## Nb/BeTe(001) interface
r2SCAN results
interface energy: 0.764 J/m²